HSE06 hybrid DFT run on BaBiO2Br (space group I4mm, #107) finished: theoretical band gap = 2.81 eV
EAM (force field) run on Mo2WAl (space group Imm2, #44) finished: compression modulus = 200 GPa
DFT (PBE) run on ordered Zr0.5Ti0.5N (space group R-3m, #166) finished: cell volume per atom = 10.9 Å3/atom
MACE-MPA-0 (machine-learned potential) run on Li2NbBiO6 (space group R-3, #148) finished: compression modulus = 119 GPa
DFT (PBE) run on rock-salt PbSe (space group Fm-3m), neutral Pb vacancy, 32-atom cell finished: average nearest-neighbor outward relaxation at the defect site = 0.086 angstrom, displacement d_max of the most displaced host atom = 0.086 angstrom
r2SCAN meta-GGA run on PbSnSTe (space group R3m), As substituting for Te, 1 in 7 finished: cell parameter a = 4.331 angstrom, unit-cell edge length c = 21.50 angstrom, mean distance between the dopant and its 6 nearest neighbours = 3.002 angstrom, change in average atomic volume = -1.799 %
r2SCAN meta-GGA run on TiNiGe2 (space group Pmn2_1, #31), (100) face, 5.8 Å slab finished: theoretical band gap = 0.00 eV
DFT (PBE) run on MgZn2O3 (space group Imm2, #44) finished: cell volume per atom = 12.3 Å3/atom
DFT (PBE) run on RuPtGeSi (space group P2_1, #4) finished: Voigt–Reuss–Hill shear modulus = 54.26 GPa, Hill Young's modulus EH = 148.6 GPa, Poisson's ratio (Hill) = 0.369, aggregate compressional wave velocity VP = 4.784 km/s, polycrystalline shear wave velocity = 2.178 km/s, Debye temperature from elastic constants = 300.4 K
DFT-LDA run on ordered Hf0.75Zr0.25Se2 (space group P2/m, #10), neutral Vac_Hf (site 3 of 3), supercell size: 24 atoms (remark: doubtful) finished: net spin magnetic moment per cell = 0.001 Bohr magnetons
PET-OMat-S (machine-learned potential) run on TiCo6Si6 (space group P6/mmm, #191) finished: ΔHf = -0.57 eV atom⁻¹
r2SCAN+rVV10 run on MgZnO2 (space group P3m1), (11-20) surface, 6.5 Å film (remark: doubtful: it includes the strain energy of another functional's geometry) finished: specific surface energy = 1.50 J/m²
PW91 run on B27 iron monoboride, (001) face, 9.9 Å slab finished: work function φ = 4.63 eV; vs experiment: FeB (Pnma): work function 3.6 eV
HSEsol run on bismuth, (11-20) film, ~9 Å thick, outermost Bi replaced by Sn finished: theoretical band gap = 0.00 eV
r2SCAN meta-GGA run on In4GaSb5 (space group Imm2), (100) surface, 6.8 Å film finished: VBM depth below vacuum = 4.76 eV
r2SCAN+D3(BJ) run on Sn2Pt2SbS7 (space group P3m1), far pair finished: cell parameter a = 7.397 angstrom, unit-cell edge length c = 10.48 angstrom, closest separation of the Sb atom pair = 4.642 angstrom
DFT (PBEsol) run on NbMo2 (space group Fmmm, #69), (010) face, 9.0 Å slab finished: avg. NN distance rNN = 2.688 angstrom, z_max − z_min of the slab's atomic positions = 6.794 angstrom, closest atom–atom distance = 2.652 angstrom
DFT (PBE) run on Fe3Co2Ni (space group P-3m1, #164) finished: DOS near EF (about ±0.4 eV) = 1.022 states/eV per atom, spin polarisation in the vicinity of the Fermi level = -70.60 %, highest spin moment of any atom = 2.768 Bohr magnetons
r2SCAN meta-GGA run on ordered Sn0.5Si0.5O2 (space group Pc, #7), N_O (site 3 of 4), doped with 12.5% nitrogen finished: cell parameter a = 5.339 angstrom, unit cell dimension b = 5.467 angstrom, unit-cell edge length c = 9.026 angstrom, avg. dopant–NN distance = 1.743 angstrom, change in average atomic volume = 1.944 %
DFT (PBE) run on Co2SbAsS2 (space group P2_1, #4), (001) face, 11.5 Å slab finished: specific surface energy = 0.84 J/m²
PET-OMat-S+D3(BJ) (machine-learned potential) run on ordered Sn0.5Ge0.5Bi2Te4 (space group Cm, #8) finished: compression modulus = 43 GPa
PBE0@PBE run on ordered Cd0.5Zn0.5Se0.5Te0.5 (space group Cm, #8), neutral Zn_Cd, +2.25% biaxial strain in the (11-20) plane of the ordered structure, 32-atom supercell finished: theoretical largest gap near EF = 1.758 eV, theoretical ε(lowest unoccupied) − ε(highest occupied) = 1.758 eV
EAM (force field) run on Au4Ag (space group C2/m) finished: cell volume per atom = 16.9 Å3/atom
r2SCAN meta-GGA run on ordered Ga0.5Al0.5P0.5Sb0.5 (space group R3m, #160), (11-20) face, 8.3 Å slab finished: EA = 4.02 eV
DFT (PBEsol) run on Ni, (111) film, about 10 Å thick finished: magnetic moment per atom = 0.65 μB per atom
PBE+D3(BJ) run on W2MoS6 (space group Cm, #8) finished: cell volume per atom = 17.3 Å3/atom
MACE-MPA-0 (machine-learned potential) run on rutile-type chromium dioxide, (100) face, 8.8 Å slab finished: specific surface energy = 0.87 J/m²
DFT (PBE) run on Ti2CN (space group I4_1/amd, #141), As_N, site fraction 1/8 finished: energy of substitution = 5.02 eV
HSE06@PBE run on ordered Ge0.1Si0.9 (space group I-4, #82) (remark: doubtful: the k-points may have missed a band edge, or a crossing of bands) finished: theoretical largest gap near EF = 1.138 eV, theoretical ε(lowest unoccupied) − ε(highest occupied) = 1.138 eV
DFT (PBE) run on HfSnS4 (space group Imma), (110) surface, 10.2 Å film finished: EA = 5.20 eV
DFT (PBE) run on Hf2PtCu, (110) film, slab thickness of about 9 Å finished: DOS near EF (about ±0.2 eV) = 0.949 states/eV per atom
DFT (PBEsol) run on Ga2NAs (space group R3m, #160) finished: ΔHf = 0.10 eV atom⁻¹